DFT results

HSE06 gives Ag5Te2Cl (#12) an E_form of -0.2 eV/atom.
OFR2 predicts that Sn2PdAu4Ag (#6) has a calculated band-gap energy of 0.0 eV.